Computed values

Q: What does r²SCAN give for interstitial O in ScMgAl2 in P4/mmm?
A: The binding energy of one added O atom is 3.82 eV, the volume that one added O atom takes up is 5.0 Å³ and the change of the cell's net moment with one O atom added is 0.00 μB.

Task: estimate the r²SCAN result for the (110) surface of Cd11V(CN2)12 in C2/m (remark: may be polar).
Answer: surface energy 0.56 J/m2

Task: estimate the r²SCAN result for KNa$_2$Sb (potassium sodium antimonide) in Fm-3m, No. 225.
Answer: volume 28.7 Å³/atom

Q: What does r²SCAN give for Hf$_2$Ga$_2$Al intermetallic in Fdd2, No. 43?
A: The mean energy of a set of vacancies is 2.07 eV.

Task: estimate the HSE result for ordered La$_3$Ga$_{0.125}$Al$_{0.875}$O$_6$ in Cm, No. 8.
Answer: formation energy -3.44 eV/atom

Q: What does r²SCAN give for Na$_2$CuTaSe$_4$ (sodium copper tantalum selenide) in Fddd, No. 70?
A: The calculated least direct gap is 2.01 eV.

Q: What does r²SCAN give for Zr$_8$N$_5$ (zirconium nitride) in P-4m2, No. 115?
A: The formation energy is -1.52 eV/atom.

Q: What does r²SCAN give for Ba$_7$PbRu$_{16}$O$_{48}$ (barium lead ruthenium oxide) in P-31m, No. 162?
A: The volume is 14.8 Å³/atom.

Q: What does r²SCAN give for Ni$_6$SiB$_2$ in Immm, No. 71?
A: The net magnetic moment is 0.00 μB/atom.

Task: estimate the HSEsol result for ordered K$_{0.875}$Na$_{0.125}$CaBiCl$_6$ in P-3, No. 147.
Answer: formation energy -1.82 eV/atom

Task: estimate the optB86b-vdW result for the (001) surface of Ti3Te2 in I4/mmm.
Answer: work function 4.28 eV

Q: What does the study of a defect (r²SCAN+rVV10, against HSE06's band edges) give for Cl in an interstitial position in ordered Ga$_{0.5}$Al$_{0.5}$Sb in P-4m2, No. 115?
A: The defect's formation energy in mid-gap, under the growth that favours it is 2.61 eV and the interstitial's formation energy in mid-gap, from its element is 0.29 eV.

Q: What does r²SCAN+D4 give for AgCdBr$_3$ (silver cadmium bromide) in P2$_1$, No. 4?
A: The formation energy is -0.73 eV/atom.

Q: What does r²SCAN give for TaMo$_2$O$_6$ (tantalum molybdenum oxide) in P4$_2$/mnm, No. 136?
A: The net magnetic moment is 0.00 μB/atom.

Task: estimate the HSE result for Cs$_2$SiSe$_4$ in C2/m, No. 12.
Answer: calculated band gap 2.93 eV

Task: estimate the r²SCAN+rVV10 result for the (01-18) surface of Pb$_3$SnTe$_4$ (lead tin telluride) in R-3m, No. 166.
Answer: ionization energy 4.57 eV

Q: What does r²SCAN give for the (210) surface of ScPdGa in Pnma?
A: The surface energy is 1.35 J/m2.

Q: What does r²SCAN give for Tb$_3$GaO$_6$ (terbium gallium oxide) in Cmc2$_1$, No. 36 (remark: 4f moments left out)?
A: The net magnetic moment is 0.00 μB/atom.

Q: What does r²SCAN give for NbOsGe (niobium osmium germanide) in F-43m, No. 216?
A: The volume is 18.0 Å³/atom.

Q: What does r²SCAN+rVV10 give for KLi$_2$SbS$_4$ in I-42m, No. 121?
A: The volume is 23.4 Å³/atom.

Q: What does r²SCAN give for BaMg$_9$Ag$_2$ intermetallic in I4$_1$/amd, No. 141?
A: The energy of the cheapest swap of two unlike atoms is 0.35 eV.

Q: What does r²SCAN+rVV10 give for Lu3Pd4Si4 in Immm (no spin)?
A: The volume is 16.9 Å³/atom.

Q: What does r²SCAN give for the (001) surface of LaIn$_2$ intermetallic in Imma, No. 74?
A: The work function is 2.82 eV.

Q: What does r²SCAN+rVV10 give for the (30-1) surface of NbAl$_{31}$Bi$_{16}$Sb$_{16}$ (niobium aluminum bismuth antimonide) in C2, No. 5?
A: The surface energy is 0.68 J/m2.